Computed values

- ordered Ga0.75Al0.25N in Amm2, no. 38, +3% uniaxial strain along [001]: r2SCAN lattice constant a 3.131 Å, lattice constant b 6.262 Å, lattice constant c 9.203 Å, density 5.377 g/cm³, mean distance to the nearest neighbour 1.924 Å, shortest distance from Al to its first shell of neighbours 1.901 Å
- Ca2SeH2 in I4/mmm, no. 139: HSE06 (remark: doubtful) electron effective mass 0.43 m_e